compound, space group, case, method, remark, result
non-crystalline SiO2 carrying 4.1 OH per nm² of surface, -, "C atom (in C2H5OSb; bonded to 3 H and C) of the adsorbed product of the step O-H* + O-Sb(OEt)2* → (O)2Sb(OEt)* + EtOH (earlier: Sb(OEt)3 binds at O-H and loses OEt as EtOH), θ = 0.69 nm⁻²", r²SCAN ΔSCF on r²SCAN+rVV10 geometries, "not checked against measurements; one small patch, and a learned potential made the glass; the surface is metastable, as it has a lower form; the product may have lower forms; less sure, as electrons probably drifted into a level that the hole pulls down", core-level C 1s binding-energy shift (relative to C bonded to 3 H and C in gaseous Sb(OEt)3) -0.19 eV; final-state (screening) part of the C 1s shift (relative to C bonded to 3 H and C in gaseous Sb(OEt)3) -0.45 eV
Mo(110) slab with a p(2×1) array of O adatoms in threefold-coordinated hollows (½ monolayer), -, "C atom (bonded to H, 2 C and Hf; one of 10 alike) of intact adsorbed HfCp2Cl2, θ = 0.89 nm⁻²", RPBE ΔSCF on r²SCAN+rVV10 geometries, not checked against measurements; the hole is probably overscreened in this small cell, "core-level C 1s binding-energy shift (relative to C bonded to H, 2 C and Hf in gaseous HfCp2Cl2, after adding the adsorbate-free surface's work function) -0.33 eV"
"fluorinated monoclinic HfO2(001), with 7.6 bridging F per nm²", -, "C atom (in C2H5O; bonded to 3 H and C) of reacted Si(OEt)4 (split into C6H15O3Si (on Hf and O) and C2H5O (on Hf)), coverage 0.95 per nm²", PBEsol ΔSCF on r²SCAN+rVV10 geometries, "not checked against measurements; one of several forms of this termination; the surface is metastable, as it has a lower form; other products may be lower", carbon 1s binding-energy shift relative to gas-phase Si(OC2H5)4 C bonded to 3 H and C -0.28 eV
bare GaAs(110), -, "C atom (bonded to 2 F and C, and to As of the surface) of intact adsorbed hexafluorobutadiene, coverage 0.74 per nm²", PBEsol ΔSCF on r²SCAN+rVV10 geometries, not checked against measurements, C 1s XPS chemical shift referenced to the C atom bonded to C and 2 F in the free C4F6 molecule -2.05 eV
bare W(110) surface, -, "C atom (in CH3; bonded to 3 H, and to 3 W of the surface) of the adsorbed product of the step AlMe2(OiPr) → AlMe(OiPr)* + Me*, θ = 0.88 nm⁻²", RPBE ΔSCF on r²SCAN+rVV10 geometries, not checked against measurements; the product may have lower forms, C 1s core-level shift vs. C bonded to 3 H and Al in gaseous AlMe2(OiPr) (adsorbate-free surface work function added) -0.34 eV
4H-SiC, P63mc, "Be on Si's site next to Ti on Si's site, 4H polytype, charge -2, on the Si site with 4 C at 1.89 to 1.90 Å and the Si site with 4 C at 1.88 to 1.89 Å, atom: C with 2 Si at 1.81 Å, 1 Be at 1.91 Å and 1 Ti at 1.93 Å, 1.9 Å from the defect", PBEsol ΔSCF on r²SCAN geometries, such values missed their lab check, carbon 1s core-electron binding energy minus its value at the same site in the defect-free lattice -1.99 eV; C 1s core-level binding energy shift relative to the average over C sites in the perfect crystal -2.01 eV
bare (0001)-oriented β-Si3N4 surface, -, "C atom (in C12H9Co2O6; bonded to O and Co; C-O 1.14 Å, C-Co 1.77 Å; one of 3 alike) of reacted dicobalt hexacarbonyl tert-butylacetylene (split into C12H9Co2O6 (on N and Si) and H (on N)), θ = 0.67 nm⁻²", r²SCAN ΔSCF on r²SCAN+rVV10 geometries, "not checked against measurements; the surface is metastable, as it has a lower form; other products may be lower; less sure, as electrons probably drifted into a level that the hole pulls down", "core-level C 1s binding-energy shift (relative to C bonded to O and Co in gaseous CCTBA, a mean over 6 such atoms) -1.14 eV; final-state (screening) part of the C 1s shift (relative to C bonded to O and Co in gaseous CCTBA, a mean over 6 such atoms) -1.17 eV"
monoclinic ZrO2, P21/c, "C on O's site next to C on O's site, charge 0, on the O site with 4 Zr at 2.15 to 2.27 Å and the O site with 3 Zr at 2.05 to 2.16 Å, atom: C with 1 C at 1.37 Å and 3 Zr at 2.19 to 2.42 Å, part of the defect", HSE06 ΔSCF on r²SCAN geometries, such values missed their lab check, ΔE_B(C 1s) relative to C_i (q = +4) -9.46 eV
1 ML H(fcc)/Ru(0001), -, "C atom (in a molecule with no bond to the surface; bonded to 3 C) of intact adsorbed benzaldehyde, θ = 0.99 nm⁻²", PBEsol ΔSCF on r²SCAN+rVV10 geometries, "not checked against measurements; a charge-transfer final state, so the main line may lie higher", "core-level C 1s binding-energy shift (relative to C bonded to 3 C in gaseous benzaldehyde, after adding the adsorbate-free surface's work function) -1.55 eV"
Ir(111) with a quarter monolayer of O adsorbed at fcc hollows in a (2×2) pattern, -, "C atom (bonded to 3 H and Si; C-Si 1.91 Å) of intact adsorbed SiMe3(NHSiMe3), θ = 0.98 nm⁻²", RPBE ΔSCF on r²SCAN+rVV10 geometries, not checked against measurements, "core-level C 1s binding-energy shift (relative to C bonded to 3 H and Si in gaseous SiMe3(NHSiMe3), 1.87 Å from its heavy neighbour, after adding the adsorbate-free surface's work function) -0.96 eV"
hydroxylated (001) surface of anatase TiO2 with 4.7 terminal OH groups per nm², -, "C atom (in C3H9O3Ti; bonded to 3 H and O; one of 3 alike) of the adsorbed product of the step O-H* + Ti(OMe)4 → O-Ti(OMe)3* + MeOH, θ = 0.78 nm⁻²", r²SCAN ΔSCF on r²SCAN+rVV10 geometries, not checked against measurements; the real surface's full reconstruction is left out; the product may have lower forms, core-level C 1s binding-energy shift (relative to C bonded to 3 H and O in gaseous Ti(OMe)4) -0.20 eV; initial-state part of the C 1s shift (relative to C bonded to 3 H and O in gaseous Ti(OMe)4) 1.03 eV; final-state (screening) part of the C 1s shift (relative to C bonded to 3 H and O in gaseous Ti(OMe)4) -1.23 eV
"hydroxylated bixbyite In2O3(111), with 3.4 bridging OH per nm²", -, "C atom (in C2H6InO3; bonded to 3 H and In) of the adsorbed product of the step O-InMe2* + O3 → O-InMe(CH2-OOOH)* (earlier: InMe3 binds at O-H and loses Me as CH4), coverage 0.56 per nm²", r²SCAN ΔSCF on r²SCAN+rVV10 geometries, not checked against measurements; the product may have lower forms, "E_B(C 1s) − E_B(C 1s, C bonded to 3 H and In in gas-phase InMe3) -0.53 eV; initial state contribution to the C 1s XPS shift relative to C bonded to 3 H and In in InMe3 vapour 0.48 eV; screening contribution to the C 1s binding-energy shift relative to C bonded to 3 H and In in trimethylindium vapour -1.01 eV"
"Si(111), with one F on each top Si atom", -, "C atom (bonded to H, N and C; one of 2 alike) of intact adsorbed pyridine, coverage 0.87 per nm²", HSE06 ΔSCF on r²SCAN+rVV10 geometries, "not checked against measurements; an idealized termination; less sure, as electrons probably drifted into a level that the hole pulls down", "core-level C 1s binding-energy shift relative to C bonded to H, N and C in gaseous pyridine 1.25 eV"
"hydroxylated α-Al2O3(0001), with 15.3 bridging OH per nm²", -, "C atom (in a molecule with no bond to the surface; bonded to 3 H and C; one of 6 alike) of intact adsorbed Mo(NtBu)2(NMe2)2, coverage 0.73 per nm²", HSE06 ΔSCF on r²SCAN+rVV10 geometries, not checked against measurements, core-level C 1s binding-energy shift (relative to C bonded to 3 H and C in gaseous Mo(NtBu)2(NMe2)2) -0.75 eV
"hydroxylated hexagonal La2O3(0001), with 10.0 OH per nm²", -, "C atom (in C2H3O2; bonded to 3 H and C) of reacted acetic acid (split into C2H3O2 (on La) and H (on O)), coverage 0.83 per nm²", r²SCAN ΔSCF on r²SCAN+rVV10 geometries, "not checked against measurements; one of several forms of this termination; the surface is metastable, as it has a lower form; other products may be lower; a little less sure, as it converged slowly", C 1s XPS chemical shift referenced to the C atom bonded to C and 3 H in the free AcOH molecule -2.16 eV; core-hole screening contribution to the C 1s binding energy shift with respect to C bound to 3 H and another C in gaseous AcOH -1.24 eV
clean Cu2O(111), -, "C atom (bonded to H and 2 C; one of 3 alike) of intact adsorbed pyridine, θ = 0.81 nm⁻²", PBEsol ΔSCF on r²SCAN+rVV10 geometries, "not checked against measurements; another termination may be more stable; the surface is metastable, as it has a lower form; includes a rearrangement of the slab; less sure, as electrons probably drifted into a level that the hole pulls down", "core-level C 1s binding-energy shift relative to C bonded to H and 2 C in gaseous pyridine, a mean over 3 such atoms -0.09 eV"
"fluorinated bixbyite Y2O3(111), with 3.1 bridging F per nm²", -, "C atom (in C2H5S; bonded to 3 H and C) of reacted EtSH (split into C2H5S (on Y) and H (on O)), coverage 0.52 per nm²", r²SCAN ΔSCF on r²SCAN+rVV10 geometries, not checked against measurements; other products may be lower, C 1s core-level shift vs. C bonded to 3 H and C in gaseous EtSH -1.34 eV; initial-state part of the C 1s shift (relative to C bonded to 3 H and C in gaseous EtSH) -0.31 eV; final-state (screening) part of the C 1s shift (relative to C bonded to 3 H and C in gaseous EtSH) -1.03 eV
clean MgO(100), -, "C atom (bonded to 3 H and N; one of 8 alike) of intact adsorbed Ti(NMe2)4, θ = 0.71 nm⁻²", HSE06 ΔSCF on r²SCAN+rVV10 geometries, not checked against measurements, "ΔBE(C 1s) referenced to C with 3 H neighbors and one N neighbor in gaseous Ti(NMe2)4, 8-atom average -0.72 eV"
"fully NH-covered TiN(111), with NH on the N sites that continue the bulk lattice", -, "C atom (in C9H21O3Ti; bonded to 3 H and C; one of 6 alike) of the adsorbed product of the step N-H* + Ti(OiPr)4 → N-Ti(OiPr)3* + iPrOH, θ = 1.08 nm⁻²", PBEsol ΔSCF on r²SCAN+rVV10 geometries, not checked against measurements; an idealized termination; the product may have lower forms; the hole is probably overscreened in this small cell, "core-level C 1s binding-energy shift (relative to C bonded to 3 H and C in gaseous Ti(OiPr)4, after adding the adsorbate-free surface's work function) -1.47 eV"
non-crystalline Ta2O5 carrying 4.7 OH per nm² of surface, -, "C atom (in C7H12NOZr; bonded to H, 2 C and Zr; one of 5 alike) of the adsorbed product of the step O-Zr(C5H5)(NMe2)2* + H2O → O-Zr(C5H5)(NMe2)(OH)* + HNMe2 (earlier: ZrCp(NMe2)3 binds at O-H and loses NMe2 as HNMe2), θ = 0.79 nm⁻²", PBEsol ΔSCF on r²SCAN+rVV10 geometries, "not checked against measurements; one small patch, and a learned potential made the glass; the surface is metastable, as it has a lower form; the product may have lower forms", "core-level shift of C 1s relative to C bonded to H, 2 C and Zr in gaseous ZrCp(NMe2)3 -0.10 eV"
clean GaN(10-10), -, "C atom (bonded to 3 H and Si; one of 3 alike) of intact adsorbed SiMe3(NMe2), θ = 1.01 nm⁻²", PBEsol ΔSCF on r²SCAN+rVV10 geometries, "not checked against measurements; at best metastable, as a reacted form is lower", C 1s binding energy shift vs. C bound to 3 H and Si in gas-phase DMATMS -0.39 eV
SiO2 on the polar faces of 4H-SiC (model 4), -, C atom (bonded to 1 C at 1.65 Å and 3 Si at 1.91 to 1.94 Å; 1.3 Å from the defect's centre; 1.3 Å into the 4H-SiC from the interface at the Si face (0001) of 4H-SiC) at a regular C-C bond with added O (charge 0; 0.5 Å into the 4H-SiC from the interface at the Si face (0001) of 4H-SiC) in a stack, HSE06 ΔSCF, "atoms' shifts narrowly missed their lab check; one small model of the interface; a bond of the stack has broken; the named bond stays whole, and another breaks", C 1s core-level shift relative to the mean binding energy inside defect-free 4H-SiC 0.70 eV
"bare NiSi(010), in the setting Pnma, whose b is the shortest axis", -, "C atom (bonded to N and 3 C; C-N 1.49 Å, C-C 1.53 Å) of intact adsorbed SiH2(NHtBu)2, coverage 0.44 per nm²", PBEsol ΔSCF on r²SCAN+rVV10 geometries, "not checked against measurements; the thin slab distorts; the surface is metastable, as it has a lower form", "core-level C 1s binding-energy shift (relative to C bonded to N and 3 C in gaseous SiH2(NHtBu)2, after adding the adsorbate-free surface's work function) -0.20 eV"
"bare CoSi2(111), ending in a Si-Co-Si trilayer", -, "C atom (bonded to 3 H and C) of intact adsorbed HNEtMe, coverage 0.91 per nm²", PBEsol ΔSCF on r²SCAN+rVV10 geometries, not checked against measurements; the hole is probably overscreened in this small cell, "core-level C 1s binding-energy shift (relative to C bonded to 3 H and C in gaseous HNEtMe, after adding the adsorbate-free surface's work function) 0.26 eV"